DFT results

Compound & Symmetry & Method & Result \\
\hline
CsCe(CO3)2 & C2/c & r2SCAN+U & C 2p orbital occupancy per atom 1.4; band center ε_2p − E$_{VBM}$ of occupied C states -7.83 eV; O 2p orbital occupancy per atom 4.7; band center ε_2p − E$_{VBM}$ of occupied O states -4.94 eV \\
Fe$_{14}$AlGe & No. 65 & DFT (r2SCAN) & logarithmic volume derivative of the magnetic moment 0.62; incompressibility K 164 GPa \\
Ac3Cu2CmO8 & P4mm & r2SCAN+U & magnitude of m$_{s}$(Cu) with SOC 0.49 Bohr magnetons; Cm-site μ$_{spin}$ magnitude (incl. SO coupling) 6.11 Bohr magnetons \\
SrBi$_{2}$Cu$_{2}$O$_{4}$Te$_{2}$ & No. 139 & r2SCAN+rVV10 & average net Bader charge per Sr atom 1.63 e; average net Bader charge per Bi atom 1.78 e; average net Bader charge per Cu atom 0.21 e; average net Bader charge per O atom -1.25 e; average net Bader charge per Te atom -0.30 e \\